We ran r2SCAN meta-GGA on AgMnCr4S8 in F-43m and found that its Re(ε) at 633 nm is 11 and its ε2 at 633 nm is 4.8.
When orthorhombic Nb12NiGa3 in Pmmm is calculated with r2SCAN meta-GGA, the electric field gradient Vzz at Ni is 0.01 ×10²¹ V/m².